A15 Fe (Pm-3n), neutral Fe vacancy (12-fold site), 32-atom cell by DFT-PBEsol → density of states within about 0.4 eV of the Fermi energy 1.345 states/eV per atom, DOS spin polarization near EF 31.17 %, total spin magnetic moment of the cell 65.14 Bohr magnetons, maximum site-projected spin moment 2.223 Bohr magnetons
NaCl-type InAs, point defect Bi_In, 1 in every 16 substituted by r2SCAN-L → density of states within about 0.4 eV of the Fermi energy 0.514 states/eV per atom
ordered Ge0.75Si0.25C (Pm), point defect V_C^× (site 1 of 4), 32-site supercell by DFT (LDA) → density of states within about 0.4 eV of the Fermi energy 0.275 states/eV per atom
ZrPdNiSn (F-43m), point defect Ni_Sn^×, 32-site supercell by MS-PBEl → density of states within about 0.4 eV of the Fermi energy 0.547 states/eV per atom
Nb2CN (Cmc21), point defect V_Nb^×, 32-site supercell by DFT (LDA) → density of states within about 0.4 eV of the Fermi energy 0.476 states/eV per atom
Ti2V2GeSi (P4mm), Hf substituting for V, 1 in 8 by r2SCAN+SOC → density of states within about 0.4 eV of the Fermi energy 0.598 states/eV per atom
Mo3Al8 (C2/m), vanadium at the Mo position (11-fold site), 1 in every 9 substituted by DFT-r2SCAN → density of states within about 0.4 eV of the Fermi energy 0.258 states/eV per atom
HfOsAs (P31m) by DFT-PBEsol → density of states within about 0.4 eV of the Fermi energy 0.456 states/eV per atom
ScV4Al8 (I4/mmm) by DFT-PBEsol → density of states within about 0.4 eV of the Fermi energy 0.711 states/eV per atom
ordered Ta0.5Nb0.5Mo3 (P4/mmm), point defect Nb_Mo^× (site 3 of 3), 32-site supercell by r2SCAN+SOC → density of states within about 0.4 eV of the Fermi energy 0.512 states/eV per atom
Ba2Zn4In3Sn (P-4m2), point defect Al_Zn (site 2 of 3), 1 in every 16 substituted by DFT-r2SCAN → density of states within about 0.4 eV of the Fermi energy 0.387 states/eV per atom
Nb2CuAl3 (P63/mmc) by DFT-PBEsol → density of states within about 0.4 eV of the Fermi energy 0.368 states/eV per atom, Hill-averaged shear modulus GH 113.8 GPa, Hill Young's modulus EH 276.1 GPa, stiffness matrix element C11 312.0 GPa, stiffness matrix element C12 70.02 GPa, stiffness matrix element C13 90.49 GPa